With HSE06 on r2SCAN geometries, we obtain for InGaZnO4 (R3m) with Nb on 25% of the Zn sites (3.1×10²¹ cm⁻³) (crystal with Ga and Zn in separate layers, periodic array of neutral dopants, at the undoped r2SCAN lattice, no spin-orbit coupling) (remark: not checked against measurements) a rigid-band Fermi level above the CBM of the pristine host at the same electron density of 2.006 eV and a N(EF) of the undoped host with rigid bands filled to the same electron concentration of 3.2e+21 per eV per cm³. With TASK on r2SCAN geometries, we obtain for the Ia-3 phase of In2O3 with germanium incorporated at 3.12% of its indium sites (9.5×10²⁰ dopants per cm³) (neutral dopant in a periodic supercell, site coordinated by 6 O, undoped r2SCAN lattice parameters, site symmetry -3, without SOC) (remark: not checked against measurements; another form is close in energy, and other methods may prefer it) a Fermi energy measured from the bottom of the conduction band of 1.109 eV.